CHCHO adsorbed on Cu(111) by RPBE//rev-vdW-DF2 (remark: the same calculation in rev-vdW-DF2 missed its lab check) -> formation energy referenced to gas-phase CH₄, H₂O and H₂ 4.10 eV
aqueous cleavage of the Hf-N bond of Hf(NH2)3-NHHf(NH2)3 (a cluster model of a nitrogen-rich nitride of Hf) by HF2⁻, with 3 extra explicit water molecules and 1 M etchant, route where the new group first attaches to the metal by LC-ωPBE-D3(BJ)/SMD//B3LYP-D4 (remark: this method missed its lab check; the metal has fewer neighbors than in many solids, so may react far more easily than its film; the metal may hold too few waters; ωB97M-V's barriers on metals are below measured ones; forms with a further bridge, which can be much lower, were left out) -> Gibbs energy of activation at 25 °C taken as the largest increase from the reactants or any preceding minimum 47.3 kJ mol⁻¹, per-bond log10 TST rate (rate in s⁻¹) for 1 M etchant at T = 25 °C 4.5
Al substitutional at the Mo site of freestanding single-layer 2H-MoTe₂ by HSE (remark: may be a broken-symmetry spin state; such sites, shapes and spins missed their lab check) -> N_↑ − N_↓ (q = -2) 1 μ_B
hexagonal La₂O₃ [P3̄m1, #164], (v_La–v_O) defect complex, charge -2, spin 1/2, on the O site with 4 La at a mean 2.39 Å, about Cs symmetry, nucleus: La with 7 O at 2.36 to 2.75 Å, 5.51 Å from the atom with the most spin by r2SCAN on HSE06 geometries -> ∫(ρ↑ − ρ↓) dV over the atom's Voronoi cell 0.001 electrons
GaN [P6₃mc, #186], wurtzite phase, tensile loading along [21̄1̄0] at a fixed pressure of −2 GPa, remaining stresses relaxed, stress and strain measured from the hydrostatically loaded crystal by r²SCAN -> lateral strain in the [0001] direction at 1% elongation -0.1 %, lateral strain in the [0001] direction at 2.5% elongation -0.4 %, lateral strain in the [0001] direction at 5% elongation -0.8 %, lateral strain in the [0001] direction at 7.5% elongation -1.2 %, lateral strain in the [0001] direction at 10% elongation -1.7 %, lateral strain in the [0001] direction at 12.5% elongation -2.0 %
aqueous conversion of [MoO2(C3H2O4)(OH)(H2O)]⁻ (distorted octahedral, singlet, ligand bound by 2 carboxyl O) to [MoO3(C3H3O4)]⁻ (tetrahedral, singlet, ligand bound by 1 carboxyl O, protonated at carboxyl O), balanced by liquid water; ligand, in any protonation state: malonate by PBE0-D3(BJ)/SMD//B3LYP-D4 with no outer waters (remark: not checked against measurements) -> standard Gibbs energy change (ΔG°, 25 °C) -4.5 kJ mol⁻¹
Mo adatom on a free-standing 1T-ZrS₂ monolayer containing a single top-layer S vacancy, landing site when arriving from above by r2SCAN+rVV10 (remark: this method missed its lab check) -> height relative to the layer mid-plane (negative below) 2.06 angstrom
strontium-doped Hf₀.₅Zr₀.₅O₂ in the polar Pca2_1 phase, Sr on 6.25% of cation sites with compensating V_O on 3.12% of O sites, (111) film, biaxial strain ε = 0%, one quasi-random cation arrangement in a Hf₁₅Zr₁₅Sr₂O₆₂ cell by GGA-PBEsol (remark: not checked against measurements) -> a 5.262 angstrom, lattice constant b 5.042 angstrom, unit-cell dimension along the c axis 5.108 angstrom
gaseous SiCl(OMe)2, name: chlorodimethoxosilicon by ωB97X-D3(BJ) -> ZPVE 2.385 eV
Au(100) surface carrying 11.9 adsorbed bromine atoms per nm², with no termination before adsorption, reaction 1/2 Br2(g) → Br(surface), 1.34 nm² slab cell by r2SCAN+rVV10 (remark: this method missed its lab check; a rebuilt layer, which a real surface needn't reach) -> coverage-averaged reaction energy, 0 → this coverage -0.91 eV, average ΔE of reaction over the coverage range from 8.9 per nm² to the present coverage -0.29 eV
*RuCl(CO) decomposition to *RuCl + *CO over the Al-terminated (100) facet of RuAl already covered by 5.6 C adatoms per nm², slab cell with a surface area of 1.07 nm² by RPBE//rev-vdW-DF2 (remark: the surface itself rearranges; the layer rearranges into a higher form than its reference, and a lower one may exist; the barrier may be too high, as the path starts above the reactants' lowest state; the barrier may be too low, as DFT didn't follow the whole path) -> activation energy from the adsorbed reactant 1.54 eV, transition-state energy relative to the separately adsorbed products 1.43 eV
gas-phase dissociative ionization e⁻ + RhCp → Rh + Cp⁺ + 2 e⁻ by PBE0-D3(BJ)//ωB97X-D3(BJ) (remark: not checked against measurements; a ground state's spin is unsure; an atom's spin-orbit lowering may be too small) -> reaction threshold energy from thermochemistry at 0 K 11.32 eV
β-N₄Si₃, (Ge_Si–O_N) defect complex, charge 0, spin 1/2, on the N site with 3 Si at a mean 1.73 Å, about Cs symmetry, nucleus: N with 2 Si at 1.72 Å and 1 Ge at 1.86 Å, 1.86 Å from the atom with the most spin, mean of 2 alike by HSE (remark: this charge is never the stable one) -> ¹⁴N A-tensor eigenvalue of smallest magnitude 9.25 MHz, principal component of A(¹⁴N) with the second-largest magnitude 9.40 MHz, principal ¹⁴N hyperfine coupling constant of largest magnitude 22.4 MHz, core polarisation term of the ¹⁴N isotropic HFCC -3.93 MHz
disordered RuO₂ layer on Ru(0001), with 3.8 OH per nm² (a model of ruthenium's native oxide), pyridine adsorbed, in-plane cell area 1.57 nm² by r2SCAN+rVV10 (remark: includes a rearrangement of the surface; one patch of a glass that a learned potential made) -> d(N_ads–Ru_surf), shortest 2.05 angstrom, adsorbate net charge from Bader analysis 0.25 e
gaseous AsO2(OH)⁺, doublet, cation of: hydroxodioxoarsenic by ωB97X-D3(BJ) -> shortest centre–ligand As–O bond distance 1.575 angstrom, longest As(center)–O(ligand) distance 1.720 angstrom, smallest oxygen–arsenic–oxygen angle 102 degrees, max. bond angle O-As-O 132 degrees
bare Cu(111) vs. methylated a-SiO₂ as a SiOCH model (2.8 nm⁻² Si-CH₃, 1.4 nm⁻² OH), initial uptake of bis(cyclopentadienyl)ruthenium after the inhibitor aniline (100 Pa; a layer with a one-molecule gap in each cell wherever it stays), precursor partial pressure 10 Pa by transition-state theory on r2SCAN+rVV10 (no better than guessing on published processes) (remark: this method missed its lab check on sticking probabilities; first steps on ideal surfaces, not a film's selectivity; one patch of a glass that a learned potential made; the slab may have a lower form; this approach missed its lab check on selectivity; uptake on Cu(111) is rough; uptake on SiOCH is rough) -> log10 of the Cu(111)/SiOCH uptake rate ratio at 150 °C -12.2, log10 of the Cu(111)/SiOCH uptake rate ratio at 250 °C -10.6, log10 of the Cu(111)/SiOCH uptake rate ratio at 350 °C 11.1